{"formula": "AlGaTe₃", "sg": "No. 9", "case": "+2% (100) biaxial strain", "xc": "PBEsol", "remark": "without LO-TO splitting", "highest optical phonon frequency at Γ [1/cm]": 327}